the reaction BH2N(C(CH3)(NCH3))(CH3)* → BHN(C(CH3)(NCH3))(CH3)* + H* on Ru(0001) by harmonic transition-state theory on r2SCAN+rVV10//rev-vdW-DF2 (remark: the same calculation in rev-vdW-DF2 missed its lab check on barriers) => log10 kf(200 °C) in s⁻¹ 12.4, log10 kf(300 °C) in s⁻¹ 12.6, log10 kf(400 °C) in s⁻¹ 12.8, common logarithm of the rate constant of the back reaction in s⁻¹ per site, at 300 °C and unit coverages 11.1, log10 of the reactive uptake coefficient per gas-surface collision at T = 300 °C 0.0
reaction (Cp)* → CHCHCHCHCH* on Si-terminated C49-TiSi2(021) (axes a < c < b) by harmonic transition-state theory on RPBE//rev-vdW-DF2 => log10 kf(200 °C) in s⁻¹ 1.1, log10 kf(300 °C) in s⁻¹ 3.1, log10 kf(400 °C) in s⁻¹ 4.4, log10(k_rev/s⁻¹) at 300 °C 5.1
COOH* dissociation to CO2* + H* at the (211) surface of rhodium by harmonic transition-state theory on rev-vdW-DF2 (remark: this method missed its lab check on barriers) => log10 kf(200 °C) in s⁻¹ 6.2, log10 kf(300 °C) in s⁻¹ 7.5, log10 kf(400 °C) in s⁻¹ 8.3, common logarithm of the rate constant of the back reaction in s⁻¹ per site, at 300 °C and unit coverages 4.7
the reaction CHOH* → CH* + OH* on Mo(111) by harmonic transition-state theory on rev-vdW-DF2 (remark: this method missed its lab check on barriers) => log10 kf(200 °C) in s⁻¹ 11.0, log10 kf(300 °C) in s⁻¹ 11.5, log10 kf(400 °C) in s⁻¹ 11.8, common logarithm of the rate constant of the back reaction in s⁻¹ per site, at 300 °C and unit coverages -4.6
reaction of adsorbed BH3 with adsorbed F to give adsorbed BH2 and adsorbed HF on Ir(111) pre-covered with 7.8 F atoms per nm², surface cell area 1.03 nm² by harmonic transition-state theory on rev-vdW-DF2 (remark: this method missed its lab check on clean surfaces' barriers; may be too fast, as any rise to the separated fragments isn't counted) => common logarithm of the rate constant of the forward reaction in s⁻¹ per site, at 200 °C and unit coverages 7.7, common logarithm of the rate constant of the forward reaction in s⁻¹ per site, at 300 °C and unit coverages 8.7, common logarithm of the rate constant of the forward reaction in s⁻¹ per site, at 400 °C and unit coverages 9.3
the reaction TiBr2* + H* → TiBr* + HBr* on Al-terminated Al3Ti(110) by harmonic transition-state theory on RPBE//rev-vdW-DF2 => common logarithm of the rate constant of the forward reaction in s⁻¹ per site, at 200 °C and unit coverages -5.7, common logarithm of the rate constant of the forward reaction in s⁻¹ per site, at 300 °C and unit coverages -2.3, common logarithm of the rate constant of the forward reaction in s⁻¹ per site, at 400 °C and unit coverages 0.1
cleavage of hydrogen from surface-bound CH3C(CH2)CH2, with CH3C(CH)CH2 and H both staying adsorbed, on Mo3Si(110) terminated by silicon by harmonic transition-state theory on rev-vdW-DF2 (remark: this method missed its lab check on barriers) => log10 kf(200 °C) in s⁻¹ 4.4, log10 kf(300 °C) in s⁻¹ 5.7, log10 kf(400 °C) in s⁻¹ 6.6, common logarithm of the rate constant of the back reaction in s⁻¹ per site, at 300 °C and unit coverages 7.2
the reaction CHC(O)O* → CHCO* + O* on Cu(111) by harmonic transition-state theory on r2SCAN+rVV10//rev-vdW-DF2 (remark: the same calculation in rev-vdW-DF2 missed its lab check on barriers) => log10 kf(200 °C) in s⁻¹ 9.0, log10 kf(300 °C) in s⁻¹ 9.7, log10 kf(400 °C) in s⁻¹ 10.2, common logarithm of the rate constant of the back reaction in s⁻¹ per site, at 300 °C and unit coverages 8.8
the reaction Hf(cyclo[CCHCHCHCH])* → Hf* + cyclo[CCHCHCHCH]* on Si-terminated HfSi(210) (axes b < c < a) by harmonic transition-state theory on r2SCAN+rVV10//rev-vdW-DF2 (remark: the same calculation in rev-vdW-DF2 missed its lab check on barriers) => log10 kf(200 °C) in s⁻¹ -18.3, log10 kf(300 °C) in s⁻¹ -12.7, log10 kf(400 °C) in s⁻¹ -8.8, common logarithm of the rate constant of the back reaction in s⁻¹ per site, at 300 °C and unit coverages 0.5
CH3C(O)N* dissociation to CH3CO* + N* at the (111) surface of nickel by harmonic transition-state theory on optB88-vdW//rev-vdW-DF2 (remark: the same calculation in rev-vdW-DF2 missed its lab check on barriers) => log10 kf(200 °C) in s⁻¹ 2.0, log10 kf(300 °C) in s⁻¹ 3.8, log10 kf(400 °C) in s⁻¹ 5.1, common logarithm of the rate constant of the back reaction in s⁻¹ per site, at 300 °C and unit coverages 6.8
conversion of surface-bound SiCl3N(C(CH3)(NCH(CH3)2))(CH(CH3)2) to surface-bound SiCl2N(C(CH3)(NCH(CH3)2))(CH(CH3)2) plus one chlorine adatom on the nickel/silicon-terminated (111) face of NiSi by harmonic transition-state theory on RPBE//rev-vdW-DF2 (remark: a lower, chelated state may have been missed; the reactant is unbound in this method, so this means little) => log10 kf(200 °C) in s⁻¹ 2.2, log10 kf(300 °C) in s⁻¹ 4.0, log10 kf(400 °C) in s⁻¹ 5.2
the reaction CH3CNCH3* → CH3NCCH2* + H* on Al/Ni-terminated NiAl(110) by harmonic transition-state theory on optB88-vdW//rev-vdW-DF2 (remark: the same calculation in rev-vdW-DF2 missed its lab check on barriers) => log10 kf(200 °C) in s⁻¹ 2.4, log10 kf(300 °C) in s⁻¹ 4.2, log10 kf(400 °C) in s⁻¹ 5.4, common logarithm of the rate constant of the back reaction in s⁻¹ per site, at 300 °C and unit coverages 5.6